{"formula": "cleavage of the Si–N bond of the silicon nitride cluster model SiF₃-NHSiH₃ by HF in aqueous solution", "case": "no additional explicit waters, 1 M etchant, associative pathway", "xc": "ωB97M-V/C-PCM//B3LYP-D4", "remark": "this method missed its lab check; the change with temperature is unreliable; ωB97M-V's Si-N barriers are far below those from measured etch rates", "lg(k/s⁻¹) per bond from Eyring theory at 80 °C and c(etchant) = 1 mol/L": -0.8}
{"formula": "aqueous SiF₃-OSiF₃ + OH⁻ reaction (Si–O cleavage, SiO₂ cluster model)", "case": "associative attack at 1 molar etchant, with 3 more water molecules included explicitly", "xc": "ωB97M-V/C-PCM//B3LYP-D4", "remark": "this method missed its lab check; the change with temperature is unreliable", "lg(k/s⁻¹) per bond from Eyring theory at 80 °C and c(etchant) = 1 mol/L": 5.5}
{"formula": "the aqueous cleavage of the Si-O bond of Si(CF3)(OH)2-OSiH3 (a cluster model of a low-k film or a silane's monolayer) by HF2⁻", "case": "3 further explicit waters, etchant at 1 mol/L, associative path", "xc": "ωB97M-V/C-PCM//B3LYP-D4", "remark": "this method missed its lab check; the change with temperature is unreliable", "lg(k/s⁻¹) per bond from Eyring theory at 80 °C and c(etchant) = 1 mol/L": 8.2}
{"formula": "aqueous Hf–N bond cleavage by HF and H₃O⁺ in the HfF₃-NH₂ cluster model of an oxidized hafnium nitride surface", "case": "via initial addition of the incoming ligand to the metal, 1 M etchant as a preformed complex, 3 added explicit waters", "xc": "ωB97M-V/C-PCM//B3LYP-D4", "remark": "this method missed its lab check; the change with temperature is unreliable; the metal has fewer neighbors than in many solids, so may react far more easily than its film; the metal may hold too few waters; ωB97M-V's barriers on metals are below measured ones", "base-10 logarithm of the per-bond Eyring rate in s⁻¹ at 80 °C and a pre-associated etchant concentration of 1 mol L⁻¹": 4.7}
{"formula": "aqueous H₂O₂ with HCl oxidizing the Ge-Ge bond of the germanium model cluster Ge(GeH₃)₂(OH)-GeH₃", "case": "3 extra explicit H2O, preassociated etchant at 1 mol/L, concerted oxidation", "xc": "r2SCAN-D4/SMD//B3LYP-D4", "remark": "this method missed its lab check; the change with temperature is unreliable; another saddle is lower in this method; ωB97M-V's barriers for Ge and SiGe are far above those from measured etch rates", "base-10 logarithm of the per-bond Eyring rate in s⁻¹ at 80 °C and a pre-associated etchant concentration of 1 mol L⁻¹": -5.9}
{"formula": "aqueous Ti(OH)₃-OTi(OH)₃ + OH⁻ reaction (Ti–O cleavage, TiO₂ cluster model)", "case": "1 M etchant, +6 explicit H2O, hydrolytic cleavage", "xc": "LC-ωPBE-D3(BJ)/SMD//B3LYP-D4", "remark": "this method missed its lab check; the change with temperature is unreliable; the metal has fewer neighbors than in many solids, so may react far more easily than its film; the metal may hold too few waters; ωB97M-V's barriers on metals are below measured ones; forms with a further bridge, which can be much lower, were left out", "lg(k/s⁻¹) per bond from Eyring theory at 80 °C and c(etchant) = 1 mol/L": 7.0}
{"formula": "the aqueous cleavage of the Si-O bond of Si(CH3)(OH)2-OSiH3 (a cluster model of a low-k organosilicate) by OH⁻", "case": "2 further explicit waters, etchant at 1 mol/L, associative path", "xc": "r2SCAN-D4/SMD//B3LYP-D4", "remark": "this method missed its lab check; the change with temperature is unreliable", "lg(k/s⁻¹) per bond from Eyring theory at 80 °C and c(etchant) = 1 mol/L": 4.7}
{"formula": "breaking of the Ga-O bond in a cluster model of Ga₂O₃, Ga(OH)₂(H₂O)-OGa(OH)₂(H₂O), on reaction with F⁻ in the aqueous phase", "case": "3 added explicit waters, c(etchant) = 1 mol/L, via initial addition of the new group to the metal", "xc": "ωB97M-V/C-PCM//B3LYP-D4", "remark": "this method missed its lab check; the change with temperature is unreliable; the metal has fewer neighbors than in many solids, so may react far more easily than its film; the metal may hold too few waters; ωB97M-V's barriers on metals are below measured ones; forms with a further bridge, which can be much lower, were left out", "lg(k/s⁻¹) per bond from Eyring theory at 80 °C and c(etchant) = 1 mol/L": 9.5}
{"formula": "the aqueous cleavage of the Ta-O bond of TaO(OH)2-OTaO(OH)2 (a cluster model of Ta2O5) by H2PO4⁻", "case": "3 further explicit waters, etchant at 1 mol/L, a path on which the metal first binds the new group", "xc": "LC-ωPBE-D3(BJ)/SMD//B3LYP-D4", "remark": "this method missed its lab check; the change with temperature is unreliable; the metal has fewer neighbors than in many solids, so may react far more easily than its film; the metal may hold too few waters; ωB97M-V's barriers on metals are below measured ones; forms with a further bridge, which can be much lower, were left out", "lg(k/s⁻¹) per bond from Eyring theory at 80 °C and c(etchant) = 1 mol/L": 4.1}
{"formula": "the aqueous cleavage of the Si-N bond of Si(NH2)3-N(SiH3)2 (a cluster model of silicon nitride) by HF2⁻ with NH4⁺", "case": "3 further explicit waters, etchant at 1 mol/L, its parts already together, associative path", "xc": "r2SCAN-D4/SMD//B3LYP-D4", "remark": "this method missed its lab check; the change with temperature is unreliable; probably overstates the barrier, as another protonated group would leave first; a lower path may exist; ωB97M-V's Si-N barriers are far below those from measured etch rates", "base-10 logarithm of the per-bond Eyring rate in s⁻¹ at 80 °C and a pre-associated etchant concentration of 1 mol L⁻¹": -1.3}
{"formula": "the aqueous cleavage of the Si-O bond of Si(CH2OH)(OH)2-OSiH3 (a cluster model of a low-k film or a silane's monolayer) by HF2⁻", "case": "3 further explicit waters, etchant at 1 mol/L, associative path", "xc": "LC-ωPBE-D3(BJ)/SMD//B3LYP-D4", "remark": "this method missed its lab check; the change with temperature is unreliable", "lg(k/s⁻¹) per bond from Eyring theory at 80 °C and c(etchant) = 1 mol/L": 4.0}
{"formula": "the aqueous cleavage of the Hf-O bond of Hf(OH)3-OAl(OH)2(H2O) (a cluster model of doped or mixed HfO2) by water", "case": "3 further explicit waters, in pure water, hydrolysis", "xc": "r2SCAN-D4/SMD//B3LYP-D4", "remark": "this method missed its lab check; the change with temperature is unreliable; the metal has fewer neighbors than in many solids, so may react far more easily than its film; the metal may hold too few waters; ωB97M-V's barriers on metals are below measured ones; forms with a further bridge, which can be much lower, were left out", "log10 k (Eyring, per bond, k in s⁻¹, 80 °C, pure water)": 5.1, "log10 k (Eyring, per bond, k in s⁻¹, 160 °C, pure water)": 6.2}